DFT results

hexagonal GdReH9 (P-6m2, #187), element: H by r2SCAN, harmonic => minimum optical phonon frequency at q = 0 (r2SCAN, imaginary given as negative) 91 cm-1, highest q = 0 phonon frequency from the analytic part of the r2SCAN dynamical matrix 2047 cm-1, lowest cell-doubling phonon frequency (r2SCAN, negative if imaginary) 57 cm-1, r2SCAN most negative phonon frequency (0 if no imaginary modes) 0 cm-1, highest frequency in the r²SCAN phonon dispersion 2047 cm-1, first moment of the normalized r2SCAN phonon density of states 940 cm-1
NaCl-type zirconium monophosphide, at: L by r2SCAN, harmonic => minimum optical phonon frequency at q = 0 (r2SCAN, imaginary given as negative) 312 cm-1, highest q = 0 phonon frequency from the analytic part of the r2SCAN dynamical matrix 312 cm-1, lowest cell-doubling phonon frequency (r2SCAN, negative if imaginary) 68 cm-1, r2SCAN most negative phonon frequency (0 if no imaginary modes) 0 cm-1, highest frequency in the r²SCAN phonon dispersion 366 cm-1, first moment of the normalized r2SCAN phonon density of states 225 cm-1
Dy2Pt4Ga3 (Cmce) by r2SCAN, harmonic => minimum optical phonon frequency at q = 0 (r2SCAN, imaginary given as negative) 44 cm-1, highest q = 0 phonon frequency from the analytic part of the r2SCAN dynamical matrix 270 cm-1, lowest cell-doubling phonon frequency (r2SCAN, negative if imaginary) 23 cm-1, r2SCAN most negative phonon frequency (0 if no imaginary modes) 0 cm-1, highest frequency in the r²SCAN phonon dispersion 270 cm-1, first moment of the normalized r2SCAN phonon density of states 121 cm-1
Li3NiMoO5 (P-1) by harmonic phonons (r2SCAN, with PBEsol+U's Born charges) => minimum optical phonon frequency at q = 0 (r2SCAN, imaginary given as negative) 146 cm-1, highest q = 0 phonon frequency from the analytic part of the r2SCAN dynamical matrix 724 cm-1, lowest cell-doubling phonon frequency (r2SCAN, negative if imaginary) 74 cm-1, r2SCAN most negative phonon frequency (0 if no imaginary modes) 0 cm-1, highest frequency in the r²SCAN phonon dispersion 765 cm-1, first moment of the normalized r2SCAN phonon density of states 369 cm-1